Calculated properties

Sr8NiMn2N8 in C2/m | DFT (r2SCAN) | bulk modulus B 66 GPa